Simulation summary

DD-PBE0 on HSE06 geometries run on baddeleyite (zirconium(IV) oxide), As at the Zr position (As(Zr)), charge -2, spin 1/2, about C1 symmetry, nucleus: Zr with 7 O at 2.06 to 2.28 Å, 3.16 Å from the atom with the most spin (remark: this charge is never the stable one; the isotropic part lacks core polarization) finished: axial hyperfine parameter b of ⁹¹Zr (defined by A∥ = a + 2b) = 0.38 MHz
HSE06 run on hafnium zirconate (No. 7), Hf vacancy defect (v(Hf)), polar orthorhombic phase, Hf and Zr in alternate (001) planes, charge -1, spin 1/2, about C1 symmetry, nucleus: Zr with 7 O at 2.07 to 2.42 Å, 3.26 Å from the atom with the most spin (remark: the state is in doubt; the isotropic part lacks core polarization) finished: axial hyperfine parameter b of ⁹¹Zr (defined by A∥ = a + 2b) = 0.09 MHz